Calculations on cubic TiGa₇ (space group Fm3̄m) with optB88-vdW yield a mean density of states in a window of roughly ±0.2 eV centred on EF of 0.583 states/eV per atom.
Calculations on trigonal Nb₃MoC₂N₂ (space group P3m1) with PET-OMat-S (machine-learned potential) yield a formation enthalpy of -0.62 eV atom⁻¹.
With rVV10, we obtain for monoclinic SiH₂Br₂ (space group C2/c) (remark: doubtful) a hole effective mass (harmonic mean over directions) of 2.515 m0.
With TM, we obtain for orthorhombic CrFeIr₂ (space group Pmmm) (+3% biaxial strain in (001), no Poisson relaxation) (remark: doubtful) a mean density of states in a window of roughly ±0.2 eV centred on EF of 0.981 states/eV per atom, a mean Fermi velocity ⟨vF⟩ of 3.280 10⁵ m/s, a spin polarization around the Fermi energy of -25.91 % and a largest on-site spin moment of 2.794 μ_B.
Calculations on Sc5PdGa4 (space group P4/mmm) with DFT-HSE06 yield a formation enthalpy of -0.73 eV atom⁻¹.
With r2SCAN+D3(BJ), we obtain for orthorhombic CaZnTi₄O₈ (space group Amm2) a formation enthalpy of -2.98 eV atom⁻¹.
With DFT (LDA), we obtain for cubic TiMnCoGa (space group F4̄3m) ((001) biaxial strain, ε = -2.4%) a mean density of states in a window of roughly ±0.2 eV centred on EF of 1.036 states/eV per atom, a mean Fermi velocity ⟨vF⟩ of 1.448 10⁵ m/s, a spin polarization around the Fermi energy of -80.60 %, a largest on-site spin moment of 0.772 μ_B, a magnetocrystalline anisotropy K per atom (K > 0 for an easy axis) of -0.011 meV per atom and a magnetocrystalline anisotropy energy density (positive for an easy axis) of -0.150 MJ/m³.
Calculations on tetragonal MoFe₂Ni₅ (space group I4/mmm) with DFT-PBEsol (remark: doubtful) yield a magnetic moment per atom of 0.70 μ_B/atom.